compound	space group	case	method	result
monoclinic As1 Ga1 In7 Sb7	Cm	-	GGA-PBEsol	cell length a 7.867 angstrom; unit cell dimension b 4.542 angstrom; c lattice constant 29.73 angstrom
orthorhombic Ge1 Mo1 Si3 W1	Cmcm	-	r²SCAN	cell length a 4.575 angstrom; unit cell dimension b 7.898 angstrom; c lattice constant 9.163 angstrom; calculated density 8.761 g/cc; mean nearest-neighbour (NN) spacing 2.599 angstrom; minimum interatomic distance 2.575 angstrom
Sc3CoAg2	Cmmm	(010) surface, 20.5 Å film	GGA-PBEsol	work function 3.5 eV
NbV4Mn5	P4/mmm	(101) surface, 8.5 Å film	HSE	density of states within about 0.2 eV of the Fermi energy 0.412 states/eV per atom
tetragonal Ir5 P1 Zr1	P4/mmm	-	LDA	density of states within about 0.4 eV of the Fermi energy 0.613 states/eV per atom
BaCaAg2Zn2	P-3m1	-	GGA-PBEsol	density of states within about 0.2 eV of the Fermi energy 0.612 states/eV per atom; polycrystalline shear modulus in the Voigt-Reuss-Hill approximation 13.97 GPa; VRH Young's modulus 37.76 GPa; c11 72.58 GPa; c12 39.96 GPa; c13 30.58 GPa
PtAuAg2	P-6m2	-	GGA-PBEsol	density of states within about 0.2 eV of the Fermi energy 0.341 states/eV per atom; mean Fermi velocity ⟨vF⟩ 9.256 10⁵ m/s; polycrystalline shear modulus in the Voigt-Reuss-Hill approximation 46.13 GPa; VRH Young's modulus 126.8 GPa; c11 263.9 GPa; c12 147.4 GPa
B-vanadia	-	Hf_V center, doped with 25% hafnium	r2SCANh	calculated energy separation between the highest filled and lowest empty states 1.658 eV; net spin magnetic moment per cell 1 Bohr magnetons; highest spin moment of any atom 0.517 Bohr magnetons
MnSeF	P3m1	sheet, 4 layers	LDA+U	density of states within about 0.2 eV of the Fermi energy 0.395 states/eV per atom; spin polarisation of the electronic states near the Fermi level 60.93 %; highest spin moment of any atom 4.303 Bohr magnetons
CaAuIn2	Cmcm	(110) surface, 8.4 Å film	HSE	work function 3.1 eV
Mg1 Mn2 O8	-	two-dimensional (2D) nanosheet	HISS	calculated max. energy gap near EF 3.526 eV; calculated energy separation between the highest filled and lowest empty states 3.526 eV
In2Al5As6Sb	Cm	Sn substituting for Al (site 1 of 5), 1 in 10	GGA-PBEsol	ΔE_sub 1.4 eV